Relaxed structures from a DFT study of these cases:
- Sn in place of one Ti atom 0.4 Å below the Si/Ti-terminated TiSi(210) surface; axes b < c < a
- Sn in place of one Ti atom 0.8 Å below the Si/Ti-terminated TiSi(210) surface; axes b < c < a
- Sn in place of one Ti atom 3.1 Å below the Si/Ti-terminated TiSi(210) surface; axes b < c < a
- Sn in place of one Ti atom 5.1 Å below the Si/Ti-terminated TiSi(210) surface; axes b < c < a

They can include metastable forms, forms that only their symmetry keeps from distorting, and reference structures, such as a clean host or a free molecule. Many lattices were held, and may come from another functional. Learned potentials proposed many of the starting structures, and made any amorphous part.

A slab (40 Si, 1 Sn and 39 Ti atoms), relaxed in rev-vdW-DF2 with the first 24 atoms held:
80
Lattice="10.9641 0 0 -4.5495 8.8918 0 0 0 24" pbc="T T F"
Si 2.249 3.132 5.5
Si 7.063 4.437 5.5
Si -0.026 7.578 5.5
Si 4.788 8.883 5.5
Ti 0.701 1.08 5.642
Ti 4.493 4.382 5.642
Ti -1.574 5.526 5.642
Ti 2.218 8.828 5.642
Ti 3.853 1.25 6.136
Ti 8.75 2.393 6.136
Ti 1.578 5.696 6.136
Ti 6.475 6.839 6.136
Si 6.18 2.338 6.278
Si 0.03 3.644 6.278
Si 3.905 6.785 6.278
Si -2.245 8.089 6.278
Si -0.157 1.901 7.926
Si 4.657 3.206 7.926
Si -2.432 6.347 7.926
Si 2.382 7.652 7.926
Ti 2.087 3.151 8.068
Ti 6.984 4.295 8.068
Ti -0.188 7.597 8.068
Ti 4.709 8.741 8.068
Ti 1.443 0.031 8.57
Ti 6.355 1.151 8.57
Ti -0.829 4.477 8.578
Ti 4.076 5.598 8.576
Si 3.777 1.106 8.702
Si 8.594 2.408 8.698
Si 1.498 5.56 8.699
Si 6.317 6.854 8.699
Si 8.413 0.68 10.367
Si 2.263 1.977 10.353
Si 6.137 5.125 10.367
Si -0.008 6.431 10.367
Ti -0.311 1.928 10.5
Ti 4.584 3.072 10.494
Ti -2.585 6.372 10.496
Ti 2.313 7.518 10.495
Ti 7.76 3.246 10.972
Ti 1.688 4.382 10.976
Ti 5.474 7.686 10.977
Ti -0.594 8.835 10.994
Si 6.2 1.198 11.129
Si -0.878 4.336 11.147
Si -3.163 8.775 11.132
Si 3.923 5.643 11.151
Si -0.133 0.761 12.761
Si 3.756 3.88 12.773
Si -2.407 5.226 12.757
Si 1.437 8.355 12.759
Ti 2.174 1.847 12.918
Ti 8.238 0.721 12.961
Ti 5.972 5.162 12.96
Ti -0.093 6.302 12.96
Ti 5.379 2.031 13.403
Ti -0.716 3.162 13.442
Ti 3.044 6.465 13.443
Ti -3 7.609 13.418
Si 7.661 3.173 13.543
Si 1.541 4.382 13.532
Si 5.354 7.601 13.539
Si 3.802 0.002 13.669
Ti -0.196 0.628 15.272
Ti 3.633 3.942 15.282
Ti -2.433 5.116 15.266
Ti 1.361 8.375 15.277
Si 1.312 2.76 15.371
Si 6.24 3.935 15.44
Si -0.945 7.207 15.42
Si 3.923 8.374 15.441
Ti 7.912 1.917 15.689
Ti 0.674 5.287 15.689
Ti 5.567 6.333 15.673
Si 5.261 1.874 16.002
Si -0.896 3.199 16.132
Si 2.971 6.294 16.119
Si -3.242 7.542 16.065
Sn 2.762 0.983 17.007

A slab (40 Si, 1 Sn and 39 Ti atoms), relaxed in rev-vdW-DF2 with the first 24 atoms held:
80
Lattice="10.9641 0 0 -4.5495 8.8918 0 0 0 24" pbc="T T F"
Si 2.249 3.132 5.5
Si 7.063 4.437 5.5
Si -0.026 7.578 5.5
Si 4.788 8.883 5.5
Ti 0.701 1.08 5.642
Ti 4.493 4.382 5.642
Ti -1.574 5.526 5.642
Ti 2.218 8.828 5.642
Ti 3.853 1.25 6.136
Ti 8.75 2.393 6.136
Ti 1.578 5.696 6.136
Ti 6.475 6.839 6.136
Si 6.18 2.338 6.278
Si 0.03 3.644 6.278
Si 3.905 6.785 6.278
Si -2.245 8.089 6.278
Si -0.157 1.901 7.926
Si 4.657 3.206 7.926
Si -2.432 6.347 7.926
Si 2.382 7.652 7.926
Ti 2.087 3.151 8.068
Ti 6.984 4.295 8.068
Ti -0.188 7.597 8.068
Ti 4.709 8.741 8.068
Ti 1.443 0.029 8.576
Ti 6.354 1.152 8.567
Ti -0.832 4.478 8.57
Ti 4.076 5.599 8.577
Si 3.773 1.115 8.697
Si 8.594 2.408 8.696
Si 1.497 5.556 8.695
Si 6.316 6.853 8.701
Si 8.416 0.675 10.361
Si 2.267 1.982 10.366
Si 6.135 5.119 10.363
Si -0.007 6.426 10.361
Ti -0.309 1.924 10.496
Ti 4.573 3.074 10.519
Ti -2.586 6.368 10.493
Ti 2.329 7.497 10.497
Ti 7.759 3.245 10.97
Ti 1.682 4.384 10.964
Ti 5.473 7.677 10.987
Ti -0.592 8.839 10.969
Si 6.204 1.203 11.126
Si -0.88 4.33 11.132
Si -3.16 8.773 11.141
Si 3.933 5.6 11.167
Si 1.471 8.34 12.728
Si -0.129 0.772 12.76
Si -2.394 5.226 12.759
Ti 8.248 0.719 12.948
Ti 2.208 1.83 12.935
Si 3.79 3.915 12.934
Ti -0.072 6.278 12.947
Ti 5.999 5.173 12.951
Ti 5.388 1.989 13.43
Ti -0.701 3.168 13.425
Ti 3.067 6.499 13.415
Ti -2.999 7.614 13.443
Si 7.671 3.165 13.527
Si 1.576 4.388 13.543
Si -0.728 8.813 13.541
Si 5.383 7.596 13.563
Ti 1.358 8.338 15.227
Ti -0.16 0.666 15.265
Ti -2.441 5.068 15.267
Si 1.39 2.787 15.392
Si 6.158 3.901 15.364
Si -0.951 7.18 15.43
Si 3.952 8.417 15.439
Ti 3.014 0.845 15.71
Ti 7.92 1.961 15.689
Ti 0.707 5.316 15.682
Ti 5.612 6.345 15.721
Si 5.39 1.745 16.124
Si -0.848 3.198 16.104
Si 2.985 6.367 16.057
Si -3.178 7.658 16.128
Sn 3.679 3.853 17.1

A slab (40 Si, 1 Sn and 39 Ti atoms), relaxed in rev-vdW-DF2 with the first 24 atoms held:
80
Lattice="10.9641 0 0 -4.5495 8.8918 0 0 0 24" pbc="T T F"
Si 2.249 3.132 5.5
Si 7.063 4.437 5.5
Si -0.026 7.578 5.5
Si 4.788 8.883 5.5
Ti 0.701 1.08 5.642
Ti 4.493 4.382 5.642
Ti -1.574 5.526 5.642
Ti 2.218 8.828 5.642
Ti 3.853 1.25 6.136
Ti 8.75 2.393 6.136
Ti 1.578 5.696 6.136
Ti 6.475 6.839 6.136
Si 6.18 2.338 6.278
Si 0.03 3.644 6.278
Si 3.905 6.785 6.278
Si -2.245 8.089 6.278
Si -0.157 1.901 7.926
Si 4.657 3.206 7.926
Si -2.432 6.347 7.926
Si 2.382 7.652 7.926
Ti 2.087 3.151 8.068
Ti 6.984 4.295 8.068
Ti -0.188 7.597 8.068
Ti 4.709 8.741 8.068
Ti 1.442 0.033 8.578
Ti 6.35 1.149 8.565
Ti -0.837 4.466 8.592
Ti 4.079 5.597 8.576
Si 3.769 1.114 8.687
Si 8.592 2.394 8.724
Si 1.49 5.559 8.695
Si 6.321 6.85 8.697
Si 8.431 0.684 10.431
Si 2.276 1.99 10.368
Si 6.146 5.114 10.371
Si -0.02 6.422 10.37
Ti -0.294 1.923 10.485
Ti 4.583 3.073 10.498
Ti -2.586 6.37 10.504
Ti 2.296 7.508 10.455
Ti 7.756 3.236 11.044
Ti 1.693 4.401 10.976
Ti 5.529 7.689 10.965
Ti -0.575 8.847 10.959
Si 6.199 1.21 11.132
Si 3.929 5.666 11.141
Si -3.119 8.787 11.137
Si -0.88 4.316 11.17
Si -0.117 0.767 12.735
Si 1.42 8.307 12.713
Si 3.758 3.914 12.771
Si -2.409 5.259 12.781
Ti 2.208 1.852 12.969
Ti 5.982 5.179 12.965
Ti -0.104 6.286 12.972
Ti 3.079 6.505 13.43
Ti 5.368 2.041 13.471
Ti -0.741 3.165 13.497
Si 1.538 4.384 13.545
Ti -2.973 7.648 13.454
Si -0.72 8.841 13.547
Si 5.454 7.567 13.552
Sn 8.147 0.658 13.679
Si 7.613 3.311 13.694
Ti -0.215 0.685 15.327
Ti 3.588 4.014 15.288
Ti -2.465 5.176 15.314
Ti 1.363 8.477 15.303
Si -0.922 7.251 15.448
Si 1.32 2.784 15.461
Si 6.157 4.067 15.545
Ti 2.966 0.899 15.683
Ti 0.688 5.327 15.691
Ti 5.583 6.518 15.757
Ti 7.837 2.081 15.98
Si 2.963 6.398 16.096
Si -3.163 7.711 16.123
Si 5.217 1.968 16.159
Si -0.903 3.29 16.17
Si 3.967 8.525 16.273

A slab (40 Si, 1 Sn and 39 Ti atoms), relaxed in rev-vdW-DF2 with the first 24 atoms held:
80
Lattice="10.9641 0 0 -4.5495 8.8918 0 0 0 24" pbc="T T F"
Si 2.249 3.132 5.5
Si 7.063 4.437 5.5
Si -0.026 7.578 5.5
Si 4.788 8.883 5.5
Ti 0.701 1.08 5.642
Ti 4.493 4.382 5.642
Ti -1.574 5.526 5.642
Ti 2.218 8.828 5.642
Ti 3.853 1.25 6.136
Ti 8.75 2.393 6.136
Ti 1.578 5.696 6.136
Ti 6.475 6.839 6.136
Si 6.18 2.338 6.278
Si 0.03 3.644 6.278
Si 3.905 6.785 6.278
Si -2.245 8.089 6.278
Si -0.157 1.901 7.926
Si 4.657 3.206 7.926
Si -2.432 6.347 7.926
Si 2.382 7.652 7.926
Ti 2.087 3.151 8.068
Ti 6.984 4.295 8.068
Ti -0.188 7.597 8.068
Ti 4.709 8.741 8.068
Ti 4.052 5.577 8.55
Ti 1.454 0.026 8.597
Ti 6.342 1.165 8.581
Ti -0.836 4.48 8.583
Si 6.333 6.816 8.643
Si 3.771 1.117 8.704
Si 8.592 2.443 8.677
Si 1.481 5.559 8.703
Si 8.275 0.819 10.33
Si 6.116 5.061 10.339
Si 2.257 1.986 10.373
Si -0.028 6.427 10.376
Ti -0.332 1.91 10.53
Ti 4.556 3.075 10.501
Ti -2.615 6.392 10.495
Ti 2.286 7.523 10.503
Ti 7.728 3.264 10.983
Ti 1.631 4.366 10.997
Sn 5.335 7.782 10.962
Ti -0.561 8.846 10.987
Si 3.842 5.565 11.143
Si 6.148 1.234 11.18
Si -0.918 4.337 11.158
Si -3.094 8.824 11.215
Si 3.748 3.885 12.798
Si -2.426 5.272 12.782
Si 1.504 8.338 12.79
Si -0.103 0.876 12.871
Ti 8.256 0.754 12.99
Ti 2.219 1.848 13.007
Ti 5.94 5.218 12.958
Ti -0.077 6.288 12.979
Ti 5.345 2.026 13.471
Ti -0.746 3.221 13.484
Ti 3.084 6.462 13.488
Ti -2.968 7.641 13.525
Si 7.627 3.2 13.557
Si 1.546 4.369 13.577
Si -0.702 8.816 13.571
Si 5.37 7.679 13.7
Ti 3.617 3.961 15.3
Ti -2.464 5.126 15.294
Ti 1.346 8.399 15.302
Ti -0.19 0.689 15.358
Si 1.337 2.78 15.51
Si 6.198 3.962 15.454
Si -0.94 7.211 15.482
Si 3.919 8.416 15.547
Ti 2.967 0.86 15.708
Ti 7.894 1.961 15.704
Ti 0.696 5.314 15.727
Ti 5.618 6.378 15.782
Si 5.267 1.877 16.137
Si -0.91 3.24 16.155
Si 2.988 6.316 16.165
Si -3.183 7.673 16.178
